PBEsol on HSE06 geometries predicts that interstitial Ag in monoclinic HfO2 (P21/c) (charge +2, spin 1/2, about Ci symmetry, nucleus: Hf with 7 O at 2.04 to 2.22 Å, 2.99 Å from the atom with the most spin, mean of 2 alike) has a net spin on the atom (in its Voronoi cell) of -0.003 electrons.